Calculations on ordered PbHg$_{0.5}$Zn$_{0.5}$Te$_{2}$ (Pmm2) with DFT-LDA (remark: doubtful: it relaxed to a cell whose proportions differ from the given one's by over 8%; without LO-TO splitting) yield a highest-frequency Γ mode without LO–TO splitting of 189 1/cm.
With AM05, we obtain for Ba2MgBi2 (Cmc21) a harmonic mean of the directional hole effective masses of 0.173 m0.
With r²SCAN, we obtain for Mn$_{3}$Pb (P6$_{3}$/mmc) (remark: doubtful) a volume of 18 Å³ per atom.
Calculations on MgAgCu (P4/nmm) with r²SCAN yield a volume of 16 Å³ per atom.
Calculations on K$_{2}$NaInI$_{4}$ (P2/m) (+0.75% axial strain in the [010] direction) with GGA-PBEsol yield an ε(0) of 9.
Calculations on SrZrN$_{2}$ (R$\bar{3}$m) ((0001) plane strained biaxially by +1.2%) with r²SCAN yield a volume of 15 Å³ per atom.
Calculations on IrRhZnAl (F-43m) (-1.6% biaxial strain in the (110) plane) with LAK yield a density of states N(E) averaged over approximately E$_{F}$ ± 0.2 eV of 0.227 states/eV per atom and an average band velocity magnitude at E$_{F}$ of 10.02 10⁵ m/s.
With rVV10, we obtain for HfTiPtSe6 (P3m1) a bulk elastic modulus of 41 GPa.